Calculated properties

Task: estimate the rev-vdW-DF2 result for WMoSe2Te2 in P-6m2, No. 187 (remark: without LO-TO splitting).
Answer: highest optical phonon frequency at Γ 288 cm-1

Task: estimate the GW (G₀W₀@PBEsol) result for Ge5Si3 in P3m1, No. 156 (at 2 GPa).
Answer: calculated energy gap 0.82 eV